First-principles data

According to r2SCAN on r2SCAN+rVV10 geometries, a C atom (in a molecule with no bond to the surface; bonded to 3 H and C) of intact adsorbed BuPO3H2 on silanol-terminated SiO2 (α-cristobalite, (101) face) with 4.9 single ≡Si–OH sites per nm² (coverage 0.61 per nm²) has a net Bader charge of the carbon atom in the ground state of -0.04 e, a QTAIM charge of C in the presence of the core hole, including the hole's charge of -1.12 e and a Bader electron gain ΔN of the adsorbate in response to core ionization (overestimates the transferred charge) of 0.03.

According to r2SCAN on r2SCAN+rVV10 geometries, a C atom (bonded to O and W, and to 2 Ru of the surface) of intact adsorbed W(CO)6 on bare Ru(0001) (coverage 0.99 per nm²) (remark: at best metastable, as a reacted form is lower) has a net Bader charge of the carbon atom in the ground state of 0.55 e, a QTAIM charge of C in the presence of the core hole, including the hole's charge of -0.14 e and a Bader electron gain ΔN of the adsorbate in response to core ionization (overestimates the transferred charge) of 1.05.

At the r2SCAN on r2SCAN+rVV10 geometries level, a C atom (bonded to 2 H, N and C; one of 2 alike) of gaseous pyrrolidine (isolated molecule) shows a net Bader charge of the carbon atom in the ground state of 0.37 e and a QTAIM charge of C in the presence of the core hole, including the hole's charge of -0.75 e.

According to r²SCAN, interstitial N in 4H-SiC [P63mc] (4H polytype, charge -1) has a q_Bader(C) for one atom 2.6 Å from the defect center of -2.72 e, a q_Bader(C) for one atom 2.7 Å from the defect center of -2.71 e, a mean QTAIM charge q(C) of 2 atoms 2.9 Å from the centre of the defect of -2.77 e, a q_Bader(Si) for one atom 2.9 Å from the defect center of 2.74 e, a q_Bader(C) for one atom 3.2 Å from the defect center of -2.73 e and a q_Bader(Si) for one atom 3.2 Å from the defect center of 2.72 e.

At the r2SCAN on r2SCAN+rVV10 geometries level, a C atom (bonded to N and 3 C; C-N 1.46 Å, C-C 1.53 to 1.54 Å) of gaseous N,N'-di-tert-butylacetamidine (HtBu-amd) (isolated molecule) shows a net Bader charge of the carbon atom in the ground state of 0.45 e and a QTAIM charge of C in the presence of the core hole, including the hole's charge of -0.67 e.

At the r2SCAN on r2SCAN+rVV10 geometries level, a C atom (bonded to O and 2 C) of intact adsorbed acetylacetone (enol) on clean C54-TiSi2(001) slab (coverage 0.64 per nm²) (remark: the thin slab distorts; the surface is metastable, as it has a lower form) shows a net Bader charge of the carbon atom in the ground state of 0.50 e, a QTAIM charge of C in the presence of the core hole, including the hole's charge of -0.51 e and a Bader electron gain ΔN of the adsorbate in response to core ionization (overestimates the transferred charge) of 0.73.

According to r2SCAN on r2SCAN+rVV10 geometries, a C atom (bonded to H, N and 2 C; one of 4 alike) of gaseous (N,N'-diisopropylacetamidinato)copper dimer ([Cu(iPr-amd)]2) (isolated molecule) has a net Bader charge of the carbon atom in the ground state of 0.45 e and a QTAIM charge of C in the presence of the core hole, including the hole's charge of -0.72 e.

According to r2SCAN on r2SCAN+rVV10 geometries, a C atom (bonded to 3 H and C; 2.4 Å above the adsorbate-free surface's top heavy atom) of intact adsorbed C2H6 on (2×2)-O_fcc/Ir(111) at θ_O = 0.25 (coverage 0.98 per nm²) has a net Bader charge of the carbon atom in the ground state of 0.04 e, a QTAIM charge of C in the presence of the core hole, including the hole's charge of -1.10 e and a Bader electron gain ΔN of the adsorbate in response to core ionization (overestimates the transferred charge) of 0.22.